First-principles data

formula	case	functional	remark	result
bare Ru(0001)	reaction [C5H6O2]H* + Ru(acac)2(CO)2 → [C5H6O2]Ru(acac)(CO)2* + Hacac (Ru(acac)2(CO)2 = bis(acetylacetonato)dicarbonylruthenium) at a full inhibitor layer of acetylacetone (enol) (bound by Hacac → C5H7O2* + ½ H2; 2.5 per nm²), 1.57 nm² cell	optB88-vdW//r²SCAN+rVV10	not checked against measurements; an unconfirmed saddle	ΔE‡ relative to the separated reactants 1.08 eV; activation barrier from the adsorbed state 2.00 eV
amorphous HfO₂ with 6.7 OH per 100 Å² of surface	(cyclopentadienyl)tris(dimethylamido)hafnium adsorbed on a full inhibitor layer of 1-octanethiol (bound by OctSH + OH* → C8H17S* + H2O; 4.2 per nm²), 1.19 nm² cell	transition-state theory on r²SCAN+rVV10	not checked against measurements; one patch of a glass that a learned potential made; with estimated vibrations	150 °C rate constant for desorption as the intact molecule, as log10(k/s⁻¹) 12.0
hydroxylated α-cristobalite SiO₂(101) (4.9 single silanols/nm²)	methoxo(methyl)bis(methylcyclopentadienyl)hafnium adsorbed, 1.63 nm² cell, gas at 10 Pa	transition-state theory on rev-vdW-DF2//r²SCAN+rVV10	not checked against measurements	log10 θ_mol,eq (fractional, non-reactive) at 250 °C -6.8
clean tungsten (110) surface	reaction MoO2Br2 → MoO2Br2* (between the inhibitors) at a full inhibitor layer of butanethiol (bound by BuSH → C4H9S* + ½ H2; 6.1 per nm²), less one molecule per cell,, 1.48 nm² cell	r²SCAN+rVV10	not checked against measurements; other bonds change too; the inhibitors move aside, over an unknown barrier; the reference layer relaxed to a lower form	energy of the adsorbed products relative to the separated reactants -4.06 eV
clean copper (111) surface	bis(ethylcyclopentadienyl)ruthenium adsorbed on a full inhibitor layer of 1-hexene (bound by BuCHCH2 → C6H11* + ½ H2; 2.7 per nm²), less one molecule per cell,, 1.48 nm² cell	optB88-vdW//r²SCAN+rVV10	not checked against measurements; the inhibitors move aside, over an unknown barrier	energy change on adsorption of the intact molecule (negative if bound) -1.41 eV
bare TiN(100) slab	reaction [C2H5S]* + MoCl5 → Cl* + [C2H5S]MoCl4* at a full inhibitor layer of diethyl sulfide (bound by Et2S → C2H5S* + C2H5*; 2.2 per nm²), 1.78 nm² cell	rev-vdW-DF2//r²SCAN+rVV10	not checked against measurements; in the adsorbed product the ligand only bridges to the surface; other bonds change too	energy of the adsorbed products relative to the separated reactants -2.81 eV